C16H4Cl4N4 in P-1 by r²SCAN+D3(BJ) => calculated band gap Eg 1.73 eV
AuLiH2S2 in Pm, at 3 GPa by DFT-PBEsol => calculated band gap Eg 0.68 eV
Ga2Co2Sr in Fddd by DFT-PBEsol (remark: without LO-TO splitting) => highest Γ-point phonon frequency 318 cm-1
okayamalite (Ca2B2SiO7), +2% uniaxial strain along [100], other dimensions held by DFT (LDA) (remark: doubtful) => hole eff. mass (directional harmonic avg.) 5.896 mₑ
AgAlGeO4 in I-4, +1.2% biaxial strain in the (001) plane by DFT (r2SCAN) => (001) out-of-plane strain -1.673 %
Cs2BaPb2Te4 in C2/m, +2.4% shear strain between [001] and [010] by DFT (LDA) => calculated smallest direct gap 0.769 eV
MnHgF2 in C2/m, +2% biaxial strain in the (001) plane by DFT-PBEsol => mean atomic volume 18.9 Å3/atom
BaRhO6I in P312, at 5 GPa by DD-r²SCANH => calculated band gap Eg 4.54 eV
RbFeI3 in P63/mmc, spins parallel by HSE12s => total magnetic moment per atom 0.80 μB per atom
BeHg3Te4 in R3m by DFT-PBEsol => K0 44 GPa
Pb4SrSe4S in Immm by DFT (LDA) => calculated smallest direct gap 0.922 eV
InPd3NiSc in R3m by DFT-PBEsol => average DOS within approximately ±0.2 eV of the Fermi level 0.625 states/eV per atom